When N at a vacancy trap on the B sublattice of TiB2 (titanium diboride) [P6/mmm] (N next to 3 B) is calculated with r²SCAN (remark: rough, from a coarse k-mesh), the defect relaxation volume is -2.2 Å^3.
We ran DD-RSH-CAM on Zr on Nb's site in B-Nb2O5 [C2/c] (remark: this method missed its lab check) and found that its upper limit of the stable charge-state range is 1 e and its lowest value of q among the stable charge states is -1 e.
When the Be_Ga–Mg_Ga complex in monoclinic gallium oxide (in its lowest form at each charge) is calculated with DD-r²SCAN (remark: the pair may not be bound; not checked against measurements), the relaxation volume ΔV_rel of the -2 charge state, Fermi energy at the valence band edge is -3.1 Å^3, the V_rel (q = -2, EF = CBM) is -17.4 Å^3, the ∂E^f/∂ε_biax, (001) plane, tensile ε > 0, q = -2, EF = VBM is 29 meV/% and the formation energy change per unit tensile strain under [100] uniaxial stress, q = -2, EF at the valence band maximum is -8 meV/%.
We ran r²SCAN+rVV10 on a vacuum-separated HfO2 (101) slab containing 8 cation planes and constructed from the non-centrosymmetric orthorhombic structure (space group Pca2_1) (polar axis c, at +1.5% biaxial strain, bare) (remark: not checked against measurements; it may have no barrier to the lower form; only metastable) and found that its vacuum level of the positively polarized surface relative to the negatively polarized surface is -1.61 eV.
When SiH3(NMe2) adsorbed on Co(0001), with a full layer of H in fcc hollows (coverage 1.19 per nm², intact) is calculated with r²SCAN+rVV10, the minimum nonbonded N(ads)···Co(surf) distance is 3.45 Å and the maximum adsorption-induced Si–N bond length change is 0.011 Å.
When the surface reaction HCOOH* → HCOO* + H* over Ru(10-15) at a chd coverage of 1.2 per nm² (1.69 nm² cell, chd: 1,3-cyclohexadiene) is calculated with optB88-vdW//rev-vdW-DF2 (remark: the same calculation in rev-vdW-DF2 missed its lab check on clean surfaces' barriers; the clean surface's cell may differ in width), the ΔEa,app (covered − clean), with gas-phase reference states is 0.02 eV.
When SiI3OCH(CH3)2(ads) → SiI2OCH(CH3)2(ads) + I(ads) on Ti5Si3(0001) with mixed Si/Ti termination is calculated with rev-vdW-DF2 (remark: this method missed its lab check; the program warned about an electronic state; it probably has a faster way to split), the saddle-point energy with respect to the gaseous reactant is -3.22 eV.
When the GaAs(110) surface carrying 11.8 adsorbed chlorine atoms per nm², with no adsorbates beforehand (1.35 nm² cell) is calculated with r²SCAN+rVV10 (remark: a rebuilt layer, which a real surface needn't reach), the mean q_Bader(Ga) before modification, lifted surface Ga bonded to 3 added Cl atoms is 0.68 e, the mean Bader charge after the modification, lifted surface Ga bonded to 3 Cl of the added atoms is 1.37 e, the mean bond length before surface treatment for the retained back bonds to arsenic of a lifted surface gallium atom binding 3 added Cl is 2.417 Å and the average length of the intact Ga–As back bonds after surface modification (lifted surface Ga bonded to 3 added Cl) is 2.406 Å.
We ran harmonic transition-state theory on rev-vdW-DF2 on the reaction H2* → 2 H* on Mo(110) precovered with 2.3 acac per nm² (1.75 nm² cell, acac: acetylacetonate) (remark: this method missed its lab check on clean surfaces' barriers; the layer has a lower arrangement that the search missed) and found that its 200 °C forward rate constant, log10(k/s⁻¹) is 13.0, its 300 °C forward rate constant, log10(k/s⁻¹) is 13.1, its 400 °C forward rate constant, log10(k/s⁻¹) is 13.1, its log₁₀(k_−1/s⁻¹), reverse step, per site with θ = 1 for each reacting adsorbate, T = 300 °C is 5.5 and its log10 of the reactive sticking coefficient at 300 °C, neglecting site blocking by the layer is 0.0.
When Si3H8* → SiH3SiH2SiH2* + H* on Ni/Si-terminated NiSi(111) with 1.9 Me-amd per nm² (1.54 nm² cell, Me-amd: N,N'-dimethylacetamidinate) is calculated with rev-vdW-DF2 (remark: this method missed its lab check on clean surfaces' barriers; the layer rearranges into a higher form than its reference, and a lower one may exist; the search may have missed a lower arrangement of the layer; the saddle is mainly another motion than the bond's breaking; a reactant or product has no intact minimum; the clean surface's cell may differ in width; it binds differently on the clean surface), the ΔEa,app (covered − clean), with gas-phase reference states is 0.44 eV.
When the reaction in which gaseous MoCl5 and Al(N(CH3)2)3 swap ligands to produce gaseous Mo(N(CH3)2)Cl4 and Al(N(CH3)2)2Cl is calculated with ωB97X-D3(BJ), the r_Mo–N (new bond in product 1) is 1.84 Å, the BO_Mayer(Mo–N) of the new bond in product 1 is 1.39, the Hirshfeld partial charge on the Mo atom of the first product is 0.70 e, the r(Al–Cl) for the bond formed in the second product is 2.10 Å, the Mayer's bond order for the new aluminum-chlorine bond in the second-listed product is 1.13 and the Hirshfeld atomic charge of Al in the second reaction product is 0.57 e.
We ran TASK on nitrogen vacancy (V_N) in the vicinity of the Si3N4/GaN(1-100) interface (5.2 Å into the amorphous Si3N4 from interface 2, at a site bonded to 3 Si) (remark: one site in one model; the same calculation in HSE06 missed its lab check) and found that its effective electron correlation energy, U_eff, of the defect in charge state 0 is 0.32 eV.